Simulation summary

W thermal ALD on W(110) with WOCl4 as the precursor and (CH3)2NNH2 as the co-reactant, doses: 10 Pa for 2 s then 100 Pa for 10 s, with 5 s purges by a mean-field microkinetic model on r2SCAN+rVV10//rev-vdW-DF2 (worse than guessing on published processes) (remark: this model missed its lab check; no growth of W, with solid W17O47 favoured; that may be false, as this functional puts deposition too far uphill) -> net W GPC at 400 °C 0.00 atoms/nm²